First-principles data

compound  space group  system  functional  result
Lu$_{3}$Ir$_{2}$Ge$_{3}$  No. 63  193Ir Mössbauer spectrum  r²SCAN  quadrupole splitting (Ir) 4.07 mm/s; field gradient Vzz (Ir) 26.4 ×10²¹ V/m²; field gradient's asymmetry (Ir) 0.05
Pt$_{2}$Ag$_{6}$Au  No. 12  197Au Mössbauer spectrum  r²SCAN  quadrupole splitting (Au) 1.34 mm/s; field gradient Vzz (Au) 12.7 ×10²¹ V/m²; field gradient's asymmetry (Au) 0.04
PdPt$_{2}$AuO$_{6}$  No. 65  197Au Mössbauer spectrum  r²SCAN  quadrupole splitting (Au) -2.99 mm/s; field gradient Vzz (Au) -25.9 ×10²¹ V/m²; field gradient's asymmetry (Au) 0.75
SrMg$_{2}$AuGa  No. 107  197Au Mössbauer spectrum  r²SCAN  quadrupole splitting (Au) -1.68 mm/s; field gradient Vzz (Au) -15.8 ×10²¹ V/m²; field gradient's asymmetry (Au) 0.00
RbAuH$_{2}$  No. 140  197Au Mössbauer spectrum  r²SCAN  quadrupole splitting (Au) -10.21 mm/s; field gradient Vzz (Au) -96.2 ×10²¹ V/m²; field gradient's asymmetry (Au) 0.05
Rb$_{4}$IrO$_{5}$  No. 79  193Ir Mössbauer spectrum  r²SCAN  quadrupole splitting (Ir) 9.15 mm/s; field gradient Vzz (Ir) 59.3 ×10²¹ V/m²; field gradient's asymmetry (Ir) 0.00
LaYAu  No. 129  197Au Mössbauer spectrum  r²SCAN  quadrupole splitting (Au) 1.44 mm/s; field gradient Vzz (Au) 13.6 ×10²¹ V/m²; field gradient's asymmetry (Au) 0.00
NbMnCoIr  No. 47  193Ir Mössbauer spectrum  r²SCAN  quadrupole splitting (Ir) 2.28 mm/s; field gradient Vzz (Ir) 13.9 ×10²¹ V/m²; field gradient's asymmetry (Ir) 0.61
La$_{4}$IrSe$_{3}$  No. 65  193Ir Mössbauer spectrum  r2SCAN+rVV10  quadrupole splitting (Ir) 7.23 mm/s; field gradient Vzz (Ir) 44.5 ×10²¹ V/m²; field gradient's asymmetry (Ir) 0.57
Ca2Co2Rh2IrB4  Fmmm  193Ir Mössbauer spectrum  r²SCAN  quadrupole splitting (Ir) 3.54 mm/s; field gradient Vzz (Ir) 23.0 ×10²¹ V/m²; field gradient's asymmetry (Ir) 0.04
AgMnIrO$_{6}$  No. 163  193Ir Mössbauer spectrum  r²SCAN  quadrupole splitting (Ir) 0.27 mm/s; field gradient Vzz (Ir) 1.72 ×10²¹ V/m²; field gradient's asymmetry (Ir) 0.00
Sc$_{2}$Rh$_{2}$Au  No. 127  197Au Mössbauer spectrum  r²SCAN  quadrupole splitting (Au) 3.37 mm/s; field gradient Vzz (Au) 31.8 ×10²¹ V/m²; field gradient's asymmetry (Au) 0.00